Al(CH3)ClF adsorbed on Al-terminated Al3Ti(110) | rev-vdW-DF2 | minimum bond length from adsorbed-species aluminum to surface titanium: 2.83 angstrom | minimum Al(ads)-Al(surf) bond distance: 2.86 angstrom | minimum bond length from adsorbed-species chlorine to surface aluminum: 2.36 angstrom | minimum bond length from adsorbed-species fluorine to surface aluminum: 1.87 angstrom | Al–C bond distance in the adsorbate: 1.97 angstrom | C–H bond distance in the adsorbate: 1.10 angstrom